Calculated properties

[PET-MAD-S 1.6+D3(BJ) (machine-learned potential)] K2CdThTeS3 in Pm: bulk modulus = 35 GPa
[PET-OMat-S (machine-learned potential)] RbZnAs in P6_3/mmc, hexagonal: bulk modulus = 28 GPa
[PBEsol] Ti2MoC2Si in P63mc: bulk modulus = 225 GPa
[MACE-MPA-0 (machine-learned potential)] HfV2CN2 in I4mm, tetragonal: bulk modulus = 261 GPa
[PBEsol] CdPbSe2 in P4/mmm, tetragonal: bulk modulus = 60 GPa
[PET-OMAD-S (machine-learned potential)] Ag2GaAlO4 in Pmma: bulk modulus = 155 GPa
[PBEsol] Cd2Mg3ZnSe6 in P1: bulk modulus = 51 GPa
[PBE0] ordered Li0.5Na0.5GaS2 in I-4, tetragonal: bulk modulus = 44 GPa